DFT results

r²SCAN gives Fe3Co [R-3m] a net moment of 2.45 μB/atom. As measured, Fe3Co (phase not stated) has a saturation moment per atom of 2.5 μB (approximate peak value of Fe-Co alloys near this composition).
r²SCAN predicts that B4 Ba1 C4 Ca1 [P4/mbm, no. 127] has a net moment of 0.00 μB/atom.
r²SCAN predicts that Cu1 Hf1 Mo1 S4 [Imma, no. 74] has a net moment of 0.00 μB/atom.
r²SCAN predicts that Ca1 Co1 Mg1 S4 Sn1 [I$\bar{4}$m2, no. 119] has a net moment of 0.00 μB/atom.